Within r2SCAN+rVV10, single-layer SnS with the SnS structure (at +1% biaxial strain, uniform polarization reversal at fixed lattice, s is the path length over all atoms) (remark: not checked against measurements) is found to have a metal off-centering along the armchair direction at s = 0.13 Å of 0.39 Å, a metal off-centering along the armchair direction at s = 0.33 Å of 0.25 Å, a metal off-centering along the armchair direction at s = 0.5 Å of 0.13 Å, a metal off-centering along the armchair direction at s = 0.71 Å of 0.03 Å and a metal off-centering along the armchair direction at s = 0.86 Å of 0.00 Å.